ZrAuGa, (110) surface slab, around 13 angstroms thick, outermost gallium swapped out for indium
functional: DFT-PBEsol
vacuum work function: 4.15 eV

Sr3Au4Al2 (C2/m), (010) surface, 4.6 Å film
functional: HISS
vacuum work function: 3.09 eV

Zr<sub>2</sub>S<sub>3</sub> (R-3, no. 148), (11-20)-oriented surface, 12.3-Å-thick slab
functional: vdW-DF3-opt2
vacuum work function: 4.72 eV

In2Sb2Se3Te3 (P1), sheet, 1 layer
functional: PBEsol+D3(BJ)
remark: doubtful
vacuum work function: 5.32 eV

Mn2ZnC, (11-20) film, about 8 Å thick (on the ordered crystal's own axes), with Cu for the outermost Mn
functional: DFT-HSE06
remark: doubtful
vacuum work function: 4.45 eV

BaSrCuGe (R3m, no. 160), (11-20)-oriented surface, 4.3-Å-thick slab
functional: EV93
vacuum work function: 2.22 eV

CaIrGaAl (R3m, no. 160), (11-20)-oriented surface, 12.8-Å-thick slab
functional: vdW-DF-cx
vacuum work function: 3.71 eV

B19 MoRh, (001)-oriented surface, 14.3-Å-thick slab
functional: DFT-HSE06
vacuum work function: 4.76 eV

Zr4CoPt (P4/mcc), (101) surface, 4.1 Å film
functional: DFT (LDA)
vacuum work function: 3.10 eV

Ti<sub>4</sub>Co<sub>5</sub>Ag (P4/mmm, no. 123), (101)-oriented surface, 11.7-Å-thick slab
functional: DFT-PBEsol
vacuum work function: 3.86 eV

Pd3AuSn (C2/c), (001) surface, 4.6 Å film
functional: r²SCAN+SOC
vacuum work function: 4.96 eV

Sc<sub>2</sub>Cu<sub>2</sub>Bi (P4/mbm, no. 127), (101)-oriented surface, 8.4-Å-thick slab
functional: r²SCAN+SOC
vacuum work function: 3.28 eV

Ti<sub>2</sub>Ni (I4/mmm, no. 139), (001)-oriented surface, 14.4-Å-thick slab
functional: PBEsol+SOC
vacuum work function: 3.90 eV

Y<sub>5</sub>RhAu<sub>4</sub> (P4/mmm, no. 123), (110)-oriented surface, 9.9-Å-thick slab
functional: HISS
vacuum work function: 3.43 eV

IrNiSe<sub>4</sub> (C2/m, no. 12), 2D form, 2 monolayers
functional: r²SCAN-L
vacuum work function: 5.36 eV

Hf4C3N, (110) film, about 11 Å thick ({100} on the underlying cubic axes)
functional: HSEsol
vacuum work function: 3.46 eV

Zr<sub>2</sub>SSe<sub>3</sub>, Se-site As (site 3 of 3) in a sheet, 1 of 18 replaced
functional: DFT-HSE06
remark: doubtful: the k-mesh, or the interpolation on it, may be too coarse
vacuum work function: 6.07 eV

DyAgPb (P6<sub>3</sub>mc, no. 186), (10-10)-oriented surface, 4.1-Å-thick slab
functional: DFT-r2SCAN
vacuum work function: 3.89 eV

Ca<sub>5</sub>Ag<sub>4</sub>Zn (P4/mmm, no. 123), (101)-oriented surface, 3.6-Å-thick slab
functional: DFT-r2SCAN
vacuum work function: 3.07 eV

ScAg<sub>4</sub> (I4/m, no. 87), (110)-oriented surface, 9.2-Å-thick slab
functional: DFT-r2SCAN
vacuum work function: 4.14 eV

CrRh<sub>5</sub> (P-62m, no. 189), (10-10)-oriented surface, 4.0-Å-thick slab
functional: optB88-vdW
vacuum work function: 4.33 eV

Rh<sub>2</sub>PdZn<sub>3</sub> (P4/mmm, no. 123), (101)-oriented surface, 11.3-Å-thick slab
functional: DFT-PBEsol
vacuum work function: 4.37 eV

NiSi, (001) surface slab, around 8 angstroms thick, outermost nickel swapped out for palladium
functional: DFT-r2SCAN
vacuum work function: 4.62 eV

Ag8Zn2Ga, (001) film, about 12 Å thick (on the ordered crystal's own axes), with Au for the outermost Ag
functional: DFT-r2SCAN
vacuum work function: 4.48 eV

CoAl<sub>3</sub> (P6<sub>3</sub>/mmc, no. 194), (0001)-oriented surface, 7.5-Å-thick slab
functional: r²SCAN+rVV10
vacuum work function: 3.60 eV

Au<sub>8</sub>CuGe<sub>2</sub> (C2/m, no. 12), (010)-oriented surface, 10.6-Å-thick slab
functional: DFT-PBEsol
vacuum work function: 5.00 eV

Zr<sub>4</sub>NiCu (I422, no. 97), (100)-oriented surface, 9.8-Å-thick slab
functional: DFT-r2SCAN
vacuum work function: 3.11 eV

IrCo<sub>2</sub>Ni, (11-20) surface slab, around 8 angstroms thick, outermost cobalt swapped out for ruthenium
functional: DFT-HSE06
remark: doubtful
vacuum work function: 4.37 eV

IrBi2 (C2/m), (001) surface, 17.5 Å film
functional: DFT-HSE06
vacuum work function: 3.91 eV

Ba<sub>3</sub>RuN<sub>3</sub> (P6<sub>3</sub>/m, no. 176), (0001)-oriented surface, 8.2-Å-thick slab
functional: DFT-r2SCAN
vacuum work function: 2.44 eV

SrInSn<sub>4</sub> (Immm, no. 71), (010)-oriented surface, 7.0-Å-thick slab
functional: DFT-HSE06
vacuum work function: 3.93 eV

TiS<sub>5</sub> (Cmcm, no. 63), 2D form, 3 monolayers
functional: DFT (LDA)
vacuum work function: 5.30 eV